First-principles data

Q: What does PBEsol give for a (100)-oriented surface of Ta₄SrC₄ (space group I4/m, No. 87)?
A: The surface energy per unit area is 2.4 J/m².

Q: What does r2SCAN give for the (010) surface of Ba16PbPt7O24 (space group Amm2)?
A: The surface energy per unit area is 1.1 J/m².

Task: estimate the HSE06 result for Sc₂Cu₂SrBa₃O₆Te₂ (space group P4mm, No. 99).
Answer: calculated min. direct gap 2.22 eV and bandgap calculated with spin–orbit coupling (SOC) 1.99 eV

Q: What does HSE06 give for V₂Ni₂O₇ (space group P2₁/c, No. 14)?
A: The calculated bandgap energy is 3.7 eV.